At the BEEF-vdW level, ordered MgYRh<sub>2</sub>Sn<sub>1.5</sub>Si<sub>0.5</sub> (No. 8) (remark: doubtful: it includes the strain energy of another functional's geometry) shows an E<sub>mix</sub> (ref. MgYRh<sub>2</sub>Sn<sub>2</sub> and MgYRh<sub>2</sub>Si<sub>2</sub>, both P-3m1) of 0.511 meV/atom.